DD-PBE0 on HSE06 geometries predicts that the Cr–B complex (Crᵢ–B_{Si}) in diamond cubic Si (Fd-3m) (charge 0, spin 5/2, about C3v symmetry, nucleus: Si with 4 Si at 2.35 to 2.36 Å, 4.61 Å from the atom with the most spin, mean of 3 alike) has a net spin on the atom (in its Voronoi cell) of 0.012 electrons.